With r2SCAN + T-matrix and Boltzmann transport, we obtain for Zn incorporated on the Si sublattice (ZnSi) in 4H-SiC (4H polytype, hexagonal (h) Si site, charge -1, 1 unpaired electron, no free-carrier scattering, 1e20 defects/cm³, averaged over directions) (remark: this method missed its lab check on dopants that give free carriers; the defect's scattering is probably a little low; leaves out scattering by the defect's spin or reorientation; rough, as its electronic state depends on the k-points) a phonon thermal conductivity kph at 300 K for a Casimir length of 20 nm of 24.1 W m⁻¹ K⁻¹, a phonon thermal conductivity kph at 300 K for a Casimir length of 100 nm of 49.1 W m⁻¹ K⁻¹ and a phonon thermal conductivity kph at 300 K for a Casimir length of 1000 nm of 84.4 W m⁻¹ K⁻¹.